First-principles data

## (2×1)-reconstructed Si(100) surface with each dimer capped by one OH and one H and all OH on the same side of the row, band of the Si-O stretch of O bonded to Hf and Si (mixed with the Hf-O stretch of O bonded to Hf and Si; one mode per cell) at the reacting site after the step O-H* + Hf(NEtMe)4 → O-Hf(NEtMe)3* + HNEtMe, computational cell 1.2 nm² in area
PBEsol results
remark: not checked against measurements; the product may have lower forms; rough, from few k-points
IIR per cell (in-plane, x + y): 160 km/mol

## an N vacancy near the interface of Si3N4 on Si(111), 3.6 Å into the amorphous Si3N4 from interface 2, at a site bonded to 3 Si
TASK results
remark: one site in one model; one charge is only metastable; the glass itself may hold the carrier; includes a wider rearrangement of the stack; the carrier is trapped on other atoms nearby; its rebonding leaves an atom further out short of a bond; not converged with the cell's size; the same calculation in HSE06 missed its lab check
E(+1/0) − EV, with EV of Si: 1.28 eV

## gas-phase reaction NbO(OH)3 → NbO(OH)2 + OH
a collision-limit estimate on ωB97M-V//PBE0-D3(BJ) results
remark: not checked against measurements
maximum possible log10 k∞ at 200 °C, k∞ in s⁻¹: -35.9
maximum possible log10 k∞ at 300 °C, k∞ in s⁻¹: -26.4
maximum possible log10 k∞ at 400 °C, k∞ in s⁻¹: -19.8

## decomposition of surface-bound HCOOH to surface-bound COOH and hydrogen adatom on Cu(111)
r2SCAN+rVV10//rev-vdW-DF2 results
remark: the same calculation in rev-vdW-DF2 missed its lab check
forward activation barrier from the adsorbed reactant: 1.05 eV
transition-state energy relative to the gas-phase reactant: 0.43 eV

## Ta(110)/Cu(111) bcc/fcc interface, layers listed bottom to top, 10:14 commensurate supercell, up to 1.6% strain, close-packed directions misaligned by 9° between successive crystals
RPBE results
remark: the same calculation in r2SCAN missed its lab check; an idealized interface
Wad (Cu on Ta): 2.79 J/m^2

## decomposition of surface-bound CH3CH2CH3 to surface-bound CH3CH2CH2 and hydrogen adatom on Ru(0001)
harmonic transition-state theory on optB88-vdW//rev-vdW-DF2 results
remark: the same calculation in rev-vdW-DF2 missed its lab check on barriers
log10 kf(200 °C) in s⁻¹: 5.7
log10 kf(300 °C) in s⁻¹: 6.8
log10 kf(400 °C) in s⁻¹: 7.7
log10 of the site-normalized backward rate constant in s⁻¹ at unit coverages, 300 °C: 6.7
log10 of the reactive sticking coefficient at 300 °C: -4.3

## Ta substituting for Mo adjacent to V_Se in free-standing monolayer 2H-MoSe2
dielectric-dependent range-separated hybrid r2SCAN results
remark: the defect holds the carrier little better than the perfect sheet does; such values missed their lab check
trap level Et − Ev (2−/−): 2.63 eV
trap depth Ec − Et (2−/−): -0.19 eV
defect level ε(-1/-2) with respect to the vacuum level: -3.35 eV

## amorphous ternary oxide containing indium and zinc in a mole ratio of 1 to 5, O atom (bonded to 2 In and 2 Zn; 3.76 Å from the defect) at interstitial H (charge +1; as a hydroxyl; nearest metals Zn at 2.3 Å, Zn at 2.4 Å, Zn at 2.4 Å, Zn at 2.5 Å and Zn at 2.9 Å)
LAK on r2SCAN geometries results
remark: such values missed their lab check; a learned potential made the glass; includes a lasting rearrangement of the glass
¹⁷O quadrupole coupling constant (C_Q): -2.26 MHz

## rutile SnO2 [P42/mnm], Al on Sn's site, charge 0, spin 1/2, about C2v symmetry, nucleus: Sn with 6 O at 2.03 to 2.21 Å, 2.21 Å from the atom with the most spin, mean of 2 alike
HSE06 results
remark: the isotropic part lacks core polarization
smallest-magnitude principal value of the ¹¹⁹Sn hyperfine tensor: 103 MHz
principal ¹¹⁹Sn hyperfine coupling constant of intermediate magnitude: 108 MHz
A(¹¹⁹Sn) principal value (largest in magnitude): 124 MHz

## amorphous Al2O3 with 7.2 OH per nm², intact adsorbed SiMe3(NMe2), coverage 0.90 per nm²
r2SCAN on r2SCAN+rVV10 geometries results
remark: one small patch, and a learned potential made the glass; the surface is metastable, as it has a lower form
ΔE_vac relative to the adsorbate-free surface: -0.76 eV

## cleavage of boron from surface-bound BBB, with B2 and B both staying adsorbed, on Al3Ta(110) terminated by aluminum
RPBE//rev-vdW-DF2 results
forward activation barrier from the adsorbed reactant: 1.69 eV

## gas-phase reaction Lu(OMe)3 → Lu(OMe)2 + OMe
ωB97M-V//PBE0-D3(BJ) results
remark: not checked against measurements
bond dissociation enthalpy, ΔH_298: 444.0 kJ/mol
Gibbs free energy of reaction at 298 K and 1 bar: 402 kJ/mol
Gibbs free energy of reaction at 500 K and 1 bar: 371 kJ/mol
Gibbs free energy of reaction at 700 K and 1 bar: 339 kJ/mol

## polar o-HfO2 with 3.12% of the cations replaced by Ca and 1.56% of the O sites left vacant as compensation, Hf31CaO63 SQS (one configuration), (111) film, in-plane strain -1% biaxial, single domain, long axis labelled 1, polarization axis labelled 3 with its sense taken from the fluorite parent
PBEsol results
remark: not checked against measurements
piezoelectric stress constant e33: -1.37 C/m²
piezoelectric stress constant e31: -1.15 C/m²
piezoelectric stress constant e32: -1.40 C/m²
piezoelectric stress constant e15: -0.15 C/m²
piezoelectric stress constant e24: 0.64 C/m²

## amorphous-phase In2O3, In atom (with a share of the trapped electrons; neighbours O at 2.05, 2.20, 2.30 and 2.50 Å; nearest metal In at 2.90 Å; 3.86 Å from the defect) at interstitial H (charge -1; as a hydroxyl; nearest metals In at 2.7 Å, In at 2.9 Å, In at 2.9 Å, In at 3.0 Å and In at 3.2 Å)
LAK on r2SCAN geometries results
remark: such values missed their lab check, which had only other elements; a learned potential made the glass; the structure isn't a minimum in HSE06; it may ionize in a larger cell; metals trap two of the electrons, and in HSE06 such forms are almost never as stable as charge +1; includes a lasting rearrangement of the glass
¹¹⁵In nuclear quadrupole coupling constant (C_Q): -358 MHz
ηQ: 0.32

## Rh6Sn4B [No. 194], geometry optimized at the r²SCAN level
r2SCAN + spin-orbit coupling results
vF (Fermi-surface average): 4.58 ×10⁵ m/s

## O-vacancy defect in low-density a-InGaZnO4 (5.53 g cm⁻³), 168-atom supercell, sample 5, EF at the CBM, referenced to ½O2
HSE06 results
remark: a learned potential made the glass; not checked against measurements
formation energy of the most favorable site in the 0 charge state: 2.55 eV

## amorphous SiO2 with 4.1 Si-CH3 per nm², etch step (*O)3Si(CH3) + HCl(g) → (*O)3SiCl + CH4(g) (HCl replacing CH3), at the Si that starts bonded to O at 1.61, O at 1.64, O at 1.66 and C at 1.84 Å, whose 1.84 Å bond breaks, 1.45 nm² cell
r2SCAN+rVV10 results
remark: may include the release of crowding strain; one patch of a glass that a learned potential made; one site of one small amorphous model
ZPE(separated products) − ZPE(separated reactants): 0.07 eV

## adsorbed WOF4 on W(110)
r2SCAN+rVV10//rev-vdW-DF2 results
remark: the same calculation in rev-vdW-DF2 missed its lab check
energy of adsorption (negative = exothermic): -3.40 eV
ΔEf [W(s), HF(g), H2O(g), H2(g) reference]: -5.48 eV

## VCl3 + I⁻ channel of DEA to gaseous VCl3I
r2SCAN-D4//ωB97X-D3(BJ) results
remark: not checked against measurements
minimum energy thermochemically required for the reaction at 0 K: -0.89 eV

## Be-Ti co-doped wurtzite AlN with 16.7% Be and 16.7% Ti on the cation sites, fully relaxed, single Al32Be8Ti8N48 SQS
HSE06 results
remark: not checked against measurements
a-axis lattice constant: 3.110 Å
c-axis lattice parameter: 4.867 Å

## IrAl [No. 221], S_i diffusion, p(S2) = 1 bar, dilute-solution approximation, compound formation neglected
r2SCAN+rVV10 + harmonic transition-state theory on rescaled r2SCAN geometries and vibrations results
remark: not checked against measurements; the real crystal is probably full of vacancies, unlike this ideal one; the small cell strains the interstitial, raising its energy; the small cell strains the saddle, raising its energy
common logarithm of the permeability coefficient in atoms per metre per second at 100 °C: -77.2
common logarithm of the permeability coefficient in atoms per metre per second at 400 °C: -35.1
common logarithm of the permeability coefficient in atoms per metre per second at 800 °C: -15.5

## ionizing collision of an electron with a free TaCl5(CO) molecule producing TaCl4(CO) + Cl⁺ + 2e
B2GP-PLYP-D3(BJ)//ωB97X-D3(BJ) results
remark: not checked against measurements
minimum energy thermochemically required for the reaction at 0 K: 16.48 eV

## ZnO, strontium replacing zinc (Sr_Zn)
DD-RSH-CAM results
remark: a charge may not be stable; the host's gap may be too wide
trap level Et − Ev (0/2+): 0.16 eV
trap depth Ec − Et (0/2+): 3.78 eV

## an adatom of Au on free-standing monolayer MoS2 (2H) under 4% biaxial tension
r2SCAN+rVV10 results
remark: not checked against measurements
neutral defect formation energy referenced to fcc Au: 2.74 eV

## ZrO2 in the polar orthorhombic Pca2_1 phase, monodomain (111) film at a biaxial strain of -1%, Voigt axes set with 1 on the long axis and 3 on the polarization vector counted from the fluorite structure
PBEsol results
remark: not checked against measurements
piezoelectric stress constant e33: -1.76 C/m²
piezoelectric stress constant e31: -1.35 C/m²
piezoelectric stress constant e32: -1.84 C/m²
piezoelectric stress constant e15: -0.21 C/m²
piezoelectric stress constant e24: 0.78 C/m²

## SiHF(a) → SiH(a) + F(a) on the (110) face of CsCl-prototype RuSi terminated by both Ru and Si
rev-vdW-DF2 results
remark: this method missed its lab check; the saddle has no imaginary mode on a rigid slab; the top lies below the separated reactants or products
forward activation barrier from the adsorbed reactant: 0.73 eV

## tetragonal P42/nmc ZrO2 co-doped with Al on 12.5% of cation sites and F on 6.25% of anion sites, fully relaxed, single Zr28Al4O60F4 SQS
r2SCAN results
remark: not checked against measurements
smallest pseudocubic lattice constant: 5.046 Å
intermediate edge length of the pseudocubic cell: 5.079 Å
largest of the three pseudocubic cell lengths: 5.241 Å

## bare Ru(0001) versus methylated amorphous SiO2 (a model of SiOCH), with 2.8 Si-CH3 and 1.4 OH per nm², initial uptake of bis(ethylcyclopentadienyl)ruthenium after the inhibitor benzaldehyde (100 Pa; a layer with a one-molecule gap in each cell wherever it stays), precursor at 10 Pa
transition-state theory on r2SCAN+rVV10 (no better than guessing on published processes) results
remark: this method missed its lab check on sticking probabilities; first steps on ideal surfaces, not a film's selectivity; one patch of a glass that a learned potential made; the limits are for a further step that takes 1 s or no time; the slab may have a lower form; this approach missed its lab check on selectivity; uptake on Ru(0001) may be too high; uptake on SiOCH is rough
lower limit of log_10[R_uptake(Ru(0001))/R_uptake(SiOCH)] at 150 °C: 18.8
upper bound of log_10(r_Ru(0001)/r_SiOCH), r = uptake rate, at 150 °C: 22.8

## 180° (010) wall between ferroelectric domains of Pca21 orthorhombic Hf0.5Zr0.5O2, with the tetragonal pattern kept and the polar layers in register, cations ordered in planes that alternate along b
HSE06 on r2SCAN+rVV10 geometries results
remark: not checked against measurements
calculated band gap (of a single domain, on the supercell's k-mesh): 5.69 eV
calculated band gap (with the walls, on the supercell's k-mesh): 5.56 eV
valence band edge relative to the single-domain value: 0.14 eV
conduction band edge relative to a single domain's: 0.01 eV

## one H2 molecule on free-standing graphene with a Stone-Wales defect
RPBE-D3(0) on r2SCAN+rVV10 geometries results
remark: r2SCAN+rVV10 missed its lab check on the few such cases measured
adsorption energy at the physisorption minimum (negative for binding): -0.051 eV

## AuCu3-type LuGa3, geometry optimized at the r²SCAN level
PBEsol + Boltzmann transport with a constant relaxation time results
remark: the same calculation in r2SCAN missed its lab check on Hall coefficients for a constant mean free path
ordinary Hall effect (OHE) coefficient at 295 K (weak field, negative for electrons): -2.30 ×10⁻¹⁰ m³/C

## fcc Al(111) with a Cl coverage of 3.6 atoms/nm², randomly deposited and annealed, 2-sample average, 111 Å² lateral cell
LAK + Boltzmann transport results
remark: the same calculation in r2SCAN missed its lab check
1 − p, with p the Fuchs specularity parameter (0 for specular reflection): 0.643
thickness-normalised excess resistivity Δρ·d for one surface of a thick film: 6.22 μΩ cm nm